formula  functional  remark  calculated electronic band gap of the insulating layer [eV]
InGaAs<sub>2</sub> covered by a-Ta<sub>0.9</sub>Si<sub>0.1</sub>O<sub>2.45</sub>  dielectric-dependent PBE0  a learned potential made the glass; this method failed its lab check  5.788
amorphous Ge0.9In0.1O1.95 on InGaP2  dielectric-dependent PBE0  a learned potential made the glass; this method failed its lab check  6.271
monolayer MoSe<sub>2</sub> covered by a-Hf<sub>0.6</sub>Ti<sub>0.4</sub>O<sub>2</sub>  dielectric-dependent PBE0  a learned potential made the glass; this method failed its lab check  5.332
SiGe<sub>3</sub> covered by a-Hf<sub>0.6</sub>Zr<sub>0.4</sub>O<sub>2</sub>  dielectric-dependent PBE0  a learned potential made the glass; this method failed its lab check  5.797
monolayer WSe<sub>2</sub> covered by a-Y<sub>0.7</sub>P<sub>0.3</sub>O<sub>1.8</sub>  dielectric-dependent PBE0  a learned potential made the glass; this method failed its lab check  7.060
amorphous Sc0.8Er0.2O1.5 on Si  dielectric-dependent PBE0  a learned potential made the glass; this method failed its lab check; 4f levels left out  5.958
Ge covered by a-Tm<sub>2</sub>O<sub>3</sub>  dielectric-dependent PBE0  a learned potential made the glass; this method failed its lab check; 4f levels left out  5.657
4H-SiC covered by a-La<sub>0.8</sub>Hf<sub>0.2</sub>O<sub>0.97</sub>N<sub>0.42</sub>  dielectric-dependent PBE0  a learned potential made the glass  3.364